DFT results

[r2SCAN+rVV10] Si(110) with a single hydrogen atom chemisorbed on each first-layer silicon atom, etch step (*Si)(*SiH)2Si(OH) + HF(g) → (*Si)(*SiH)SiF(OH) + *SiH2 (HF breaking the Si-Si chain bond), periodic slab with a lateral area of 1.25 nm²: Si-F distance at the transition state (a bond that the reaction forms) = 2.03 Å, Si-H distance at the transition state (a bond that the reaction forms) = 1.70 Å, scissile F–H bond length in the transition structure = 1.32 angstrom, scissile Si–Si bond length in the transition-state geometry = 2.68 angstrom, lower bound on the magnitude of the TS imaginary frequency = 869 cm-1
[r2SCAN+rVV10] α-cristobalite SiO₂(101) with 4.9 Q3 silanols per nm², etch step (*CH2)2(*O)SiF + HF(g) + NH3(g) → (*CH2)(*O)SiF2 + *CH3 + NH3(g) (HF breaking the Si-C back bond, with NH3 as the proton's relay; CH2 in place of two of the site's O neighbours), lateral cell area of 1.63 nm² (remark: the saddle covers only a later part of the step): interatomic Si-F distance in the activated complex (bond made by the reaction) = 1.67 angstrom, interatomic N-H distance in the activated complex (bond made by the reaction) = 1.01 angstrom, interatomic C-H distance in the activated complex (bond made by the reaction) = 1.48 angstrom, F-H separation at the saddle point (bond broken in the reaction) = 5.12 angstrom, N-H separation at the saddle point (bond broken in the reaction) = 1.25 angstrom, Si-C separation at the saddle point (bond broken in the reaction) = 2.44 angstrom